Computed values

Within rSCAN, Ag1 Au2 Sr1 Zn2 [P3̄m1, #164] (remark: doubtful: it includes the strain energy of another functional's geometry) is found to have a formation energy of -0.44 eV/atom. Within PBEsol+D3, Mg3CdS4 [Cmmm] is found to have a calculated smallest direct gap of 1.604 eV. At5 Cs2 Li3 [C2/m, #12] (+2.4% biaxial strain in the (100) plane) was studied in PBEsol (remark: without LO-TO splitting), where its highest zone-center phonon equals 287 cm-1. In5Ga2Sb7 [R3m] was studied in r²SCAN, where its formation energy equals -0.22 eV/atom. Within PBEsol, Al1 B6 Ga2 [R3̄m, #166] is found to have a density of states within about 0.4 eV of the Fermi level of 0.142 states/eV per atom, a shear modulus (Hill average) of 76.76 GPa, a Young's modulus (Hill average) of 200.7 GPa, an energy of mixing from AlB2 and GaB2 in the P6/mmm structure of 11.07 meV/atom and a Poisson's ratio (Hill average) of 0.307. CrGa2 [P6/mmm] was studied in SCAN, where its density of states within about 0.2 eV of the Fermi level equals 0.453 states/eV per atom, its mean Fermi velocity equals 5.843 10⁵ m/s, its spin polarisation near the Fermi level equals 13.76 % and its largest spin moment on one atom equals 3.434 μB. rock-salt PbSe (+6.75% shear strain between [110] and [001]) was studied in GFN1-xTB (tight binding) (remark: without LO-TO splitting), where its highest zone-center phonon equals 29 cm-1. In the lab, unstrained PbSe (NaCl type, Fm-3m) shows a zone-centre TO phonon of 44 cm⁻¹ (77 K). Sc3Cu2Al [P4/mmm] was studied in PET-OMat-S (machine-learned potential), where its volume equals 18.0 Å³/atom.